Calculated properties

crystal; system; functional; remark; result
the reaction cyclo[CH2CH2CH2CH2CH2]* → cyclo[CH2CH2CH2CH2CH]* + H* on Si-terminated TaSi2(10-12); -; harmonic transition-state theory on rev-vdW-DF2; "this method missed its lab check on barriers; the barrier may be too low, as DFT didn't follow the whole path"; "log10 of the rate constant of the forward reaction in s⁻¹ at 200 °C 0.3; log10 of the rate constant of the forward reaction in s⁻¹ at 300 °C 2.3; log10 of the rate constant of the forward reaction in s⁻¹ at 400 °C 3.7; lg(k_rev/s⁻¹) at 300 °C, site-normalised, unit coverages 1.3; log10 of the reactive sticking probability at 300 °C -9.8"
surface reaction IrF6_ads → IrF5_ads + F_ads on Ir(111) with 9.7 × 10¹⁴ cm⁻² of preadsorbed F; supercell area of 1.03 nm²; harmonic transition-state theory on rev-vdW-DF2; "this method missed its lab check on clean surfaces' barriers; may be too fast, as any rise to the separated fragments isn't counted"; "log10 of the rate constant of the forward reaction in s⁻¹ at 200 °C 7.5; log10 of the rate constant of the forward reaction in s⁻¹ at 300 °C 8.4; log10 of the rate constant of the forward reaction in s⁻¹ at 400 °C 9.1; log10(reaction probability per collision from the gas) at 300 °C, site blocking by the layer ignored 0.0"
reaction HfCl* → Hf* + Cl* on Si-terminated HfSi(210) (axes b < c < a); -; harmonic transition-state theory on RPBE//rev-vdW-DF2; -; "log10 of the rate constant of the forward reaction in s⁻¹ at 200 °C -0.6; log10 of the rate constant of the forward reaction in s⁻¹ at 300 °C 1.7; log10 of the rate constant of the forward reaction in s⁻¹ at 400 °C 3.4; lg(k_rev/s⁻¹) at 300 °C, site-normalised, unit coverages 9.5"
CH3NH* dissociation to CH2NH* + H* on the TiN(100) surface exposing both N and Ti; -; harmonic transition-state theory on rev-vdW-DF2; this method missed its lab check on barriers; "log10 of the rate constant of the forward reaction in s⁻¹ at 200 °C 2.4; log10 of the rate constant of the forward reaction in s⁻¹ at 300 °C 4.1; log10 of the rate constant of the forward reaction in s⁻¹ at 400 °C 5.2; lg(k_rev/s⁻¹) at 300 °C, site-normalised, unit coverages 12.6"